Simulation summary

a Si vacancy near the interface of SiO2 on relaxed Si0.5Ge0.5(001) (1.8 Å into the Si0.5Ge0.5 from interface 2, at a site bonded to 1 Ge + 1 O + 2 Si) was studied in DFT-HSE06 (remark: one site in one model; the defect moves or rebonds away from this site; includes a wider rearrangement of the stack; not converged with the cell's size; this method missed its lab check), where its ε(+1/0) − E_VBM, Si₀.₅Ge₀.₅ equals 0.03 eV, its depth of the (+1/0) level below the Si₀.₅Ge₀.₅ conduction band minimum equals 0.90 eV, its +1/0 trap level above the valence band edge of amorphous SiO₂ equals 4.28 eV and its conduction band minimum of amorphous SiO₂ minus the (+1/0) charge transition level equals 3.19 eV.